{"formula": "zirconium diboride (10-11) (P6/mmm) grown on scandium oxysulfide (0001) (P63/mmc)", "xc": "r2SCAN+rVV10", "remark": "this method failed a lab check: work of separation", "interface separation energy [J m-2]": 1.26}
{"formula": "niobium diantimonide (001) (C2/m) grown on barium molybdate (101) (I41/a), lattice match 2", "xc": "r2SCAN+rVV10", "remark": "this method failed a lab check: work of separation", "interface separation energy [J m-2]": 1.15}